Calculated properties

With r2SCANh, we obtain for Ti3SrO7 (P2_1/m, No. 11) (+2% uniaxial strain along [100]) a computed minimum direct band gap of 4.075 eV.

Calculations on montroydite (mercury(II) oxide) (Pnma, No. 62) (-2.4% biaxial strain in the (010) plane) with DFT-LDA yield a computed minimum direct band gap of 1.776 eV.

With WC, we obtain for Al2Ga3InN6 (C222, No. 21) a computed minimum direct band gap of 1.792 eV.

With GW (G0W0@r2SCAN), we obtain for Ag2SiS3 (P2_1/c, No. 14) (+2% uniaxial strain along [010]) a computed minimum direct band gap of 2.648 eV.

Calculations on BaSiF6 (barium fluorosilicate) (R-3, No. 148) (on the lattice of SrSiF6) with HSE06 hybrid DFT (remark: doubtful: it relaxed to a cell whose proportions differ from the given one's by over 8%) yield a computed minimum direct band gap of 9.722 eV, a directionally averaged hole effective mass (harmonic mean) of 4.886 m0 and a median energy of optical excitations of 19.37 eV.

With SCAN, we obtain for MgSn5O6 (P4mm) (at 3 GPa) (remark: doubtful: the gap is so narrow that the bands may be crossed or inverted) a computed minimum direct band gap of 1.631 eV.

Calculations on SiH2Br2 (C2/c, No. 15) with evGW0@r2SCAN yield a computed minimum direct band gap of 7.985 eV.

Calculations on C12H12N2Te2 (P-1, No. 2) (at 3 GPa) with B3PW91 yield a computed minimum direct band gap of 2.407 eV.

With DFT (PBEsol), we obtain for Cd3Zn2Se4Te (Imm2) a computed minimum direct band gap of 0.311 eV.

With HSE06 hybrid DFT, we obtain for Lu2BaO4 (Fd-3m, No. 227) a computed minimum direct band gap of 4.934 eV.

Calculations on Sn3O4 (tritin tetroxide) (P2_1/c, No. 14) with HSE06 hybrid DFT yield a computed minimum direct band gap of 2.760 eV.

With evGW0@r2SCAN, we obtain for PbZrO3 (Pbam) (+3% biaxial strain in the (001) plane) a computed minimum direct band gap of 3.872 eV.

Calculations on Ga6PAs5 (Cm, No. 8) with GLLB-SC yield a computed minimum direct band gap of 1.282 eV.

Calculations on K2TeAt6 (I4/m, No. 87) with DD-RSH-CAM yield a computed minimum direct band gap of 2.191 eV.

Calculations on TiMg8Si3Se16 (Pm, No. 6) with SOGGA yield a computed minimum direct band gap of 1.756 eV.

Calculations on Mg4Ge3Se5Te2 (R3m, No. 160) (-1% biaxial strain in the (0001) plane) with HSE06 hybrid DFT yield a computed minimum direct band gap of 1.467 eV, an elastic strain energy of 1.744 meV/atom and an average in-plane stress (tensile positive) of -1.220 GPa.

Calculations on GaBa2O3Br (P4/nmm, No. 129) with DFT (PBEsol) yield a computed minimum direct band gap of 2.071 eV.

In experiments on unstrained Si (phase not stated), the smallest direct gap is 3.45 eV (5 K, at Γ point). Calculations on hexagonal diamond silicon (-2.4% biaxial strain in the (11-20) plane) with mBJ yield a computed minimum direct band gap of 1.408 eV.

With DD-RSH-CAM, we obtain for C4H8N10O8 (P-1) (at 2 GPa) a computed minimum direct band gap of 5.440 eV.

Calculations on Hf2TeSe6 (P-31m, No. 162) with HSE06+D3(BJ) yield a computed minimum direct band gap of 2.175 eV.

With r2SCANh, we obtain for Zn6S2Te3Se (P1, No. 1) (at 2 GPa) a computed minimum direct band gap of 2.357 eV.

With DSH, we obtain for C22H12N2O2S (P-1, No. 2) (at 2 GPa) a computed minimum direct band gap of 1.894 eV.

As measured, unstrained InP (zincblende, F-43m) has a band gap of 1.34 eV (298 K, direct). With r2SCANh, we obtain for zinc-blende indium(III) phosphide (F-43m, No. 216) (+2.25% shear strain between [001] and [110]) a computed minimum direct band gap of 1.506 eV, an elastic strain energy of 1.975 meV/atom and a σ_shear of 1.091 GPa.

Calculations on ZnCd5MgTe7 (R3m, No. 160) with HSE06 hybrid DFT yield a computed minimum direct band gap of 1.647 eV.

With vdW-DF, we obtain for C6H12Cl2HgN4Se3 (P-1, No. 2) a computed minimum direct band gap of 2.255 eV.

With HISS, we obtain for C26H12F2N2O4 (P2_1/c, No. 14) (at 2 GPa) a computed minimum direct band gap of 2.515 eV.

Calculations on C6H9BrN2Se2 (C2/c, No. 15) with PBEsol+D3(BJ) yield a computed minimum direct band gap of 2.285 eV.

With HSE06 hybrid DFT, we obtain for Pd2TeSeS2 (P1, No. 1) (+0.5% biaxial strain in the (001) plane) a computed minimum direct band gap of 1.406 eV.

With DFT (PBEsol), we obtain for BaSrAgBi (F-43m) (+1% biaxial strain in the (111) plane) (remark: doubtful: the gap is so narrow that the bands may be crossed or inverted) a computed minimum direct band gap of 0.430 eV.

Calculations on Zr3Sr4O10 (I4/mmm, No. 139) with RS-DDH yield a computed minimum direct band gap of 5.891 eV and a median energy of optical excitations of 11.03 eV.

In experiments on unstrained Mg2SiO4 (forsterite, Pnma), the band gap is 7.8 eV. With DFT (PBEsol), we obtain for Mg2SiO4 (magnesium orthosilicate) (P-3m1, No. 164) (-2.25% uniaxial strain along [1-100], other dimensions held) a computed minimum direct band gap of 4.808 eV.

With r2SCAN meta-GGA, we obtain for HgMgSe2 (R3m, No. 160) a computed minimum direct band gap of 0.636 eV.